Simulation summary

* Pca2_1 Hf0.5Zr0.5O2 (011) slab in vacuum (8 cation layers), polarization along c, alternating Hf and Zr planes, 3 O replaced by NH per 37 Å² cell on each surface: LDA on r2SCAN+rVV10 geometries (remark: not checked against measurements; includes the effect of the field from its faces' net charge; the bare film is only metastable; it may have no barrier to the lower form; only metastable) energy change from the bare film (per O replaced by NH, taking up NH3 and giving off H2O, negative if favorable) 0.925 eV
* isolated slab with 6 metal-atom layers built from bulk P42/nmc ZrO2 in the (001) orientation, Miller indices based on a 3.6 × 3.6 × 5.2 Å unit cell, replacement of 3 O with 2 N, 1 such per 26 Å² cell on each surface: one-shot HSE06 on r2SCAN+rVV10 orbitals and geometries (remark: not checked against measurements; the bare film is only metastable; it may have no barrier to the lower form; only metastable) energy change from the bare film (per 3 O replaced by 2 N, taking up NH3 and giving off H2O, negative if favorable) 5.838 eV, change in ionisation energy from the bare film (from the bulk band edge, mean of both faces) -1.98 eV